DFT results

RPBE//r2SCAN+rVV10 predicts that the etch step *PH2 + *PH → *P + PH3(g) (PH3 forming from PH2 and a neighbouring PH; once the site has reacted with 3 HF) on adsorbate-free GaP(110) (1.25 nm² cell) (remark: not checked against measurements; other bonds change too; the initial surface may have a lower form) has a reaction energy (to the separated products, at the best site found) of 0.62 eV.

rev-vdW-DF2 gives the dissociation of adsorbed Al(N(CH3)2)Cl into adsorbed Al(N(CH3)2) and adsorbed Cl on the Al-terminated NiAl(100) surface (remark: this method puts whole depositions too far uphill) a ΔEr (each adsorbed species calculated separately) of -0.03 eV.

r2SCAN+rVV10 gives the etch step (*Si)3Si• + IF5(g) → (*Si)3SiF + IF4(g) (the dangling bond taking F from IF5) on H-covered Si(111) with one adatom bound to each topmost Si (1.15 nm² cell) (remark: not checked against measurements; a state is metallic, and so sensitive to the k-mesh) a reaction energy from separated reactants to adsorbed products of -2.27 eV and a desorption energy E_des of the volatile product of 0.58 eV.

rev-vdW-DF2//r2SCAN+rVV10 gives the etch step HCl(g) → Cl (on 2 Ga) + H (on 1 O) (HCl splitting its H-Cl bond, starting over Ga and O) on bare β-Ga2O3(010) (1.37 nm² cell) (remark: not checked against measurements; the surface is metastable, as it has a lower form) an energy of the product state with respect to the non-interacting reactants of -2.23 eV and an energy of the same dissociation from the separated reactants to its lowest product found, which may be bonded otherwise than in the equation of -2.46 eV.

rev-vdW-DF2 predicts that the reaction Co(Cp)* → Co(cyclo[CCHCHCHCH])* + H* on Co/Si-terminated CoSi2(110) (remark: this method puts whole depositions too far uphill) has a ΔEr (each adsorbed species calculated separately) of 0.21 eV.

RPBE//rev-vdW-DF2 gives the surface reaction CH3CHOH_ads → CH3COH_ads + H_ads on single-crystal Pt(111) (remark: not checked against measurements) a ΔEr (each adsorbed species calculated separately) of -0.32 eV.

rev-vdW-DF2 on r2SCAN+rVV10 geometries predicts that the reaction Si-C + HBr → Si-Br + H-C of one molecule with one Si-C bond in amorphous silicon oxycarbide with 9% C and no H (modelled as Si42C10O64) (at one 1.85 Å bond picked as typical, with the attacked Si bonded to 3 O and 1 C, and the leaving C to 4 Si at angles of 106°, 114° and 122° to the bond) (remark: the same calculation in r2SCAN+rVV10 missed its lab check on reaction energies; the glass is a bond-switching model) has a ΔE_rxn (vs. free molecule + empty glass, negative = favourable) of -0.08 eV.

r2SCAN+rVV10//rev-vdW-DF2 predicts that the reaction HI* → H* + I* on Al-terminated Ni2Al3(10-11) (remark: not checked against measurements) has a ΔEr (each adsorbed species calculated separately) of -2.44 eV.